DFT results

At the CCSD(T)//ωB97X-D3(BJ) level, the gas-phase dissociative electron attachment e⁻ + GeMe3 → GeMe2⁻ + CH3 (remark: not checked against measurements) shows a thermodynamic threshold (T = 0 K) of 1.52 eV.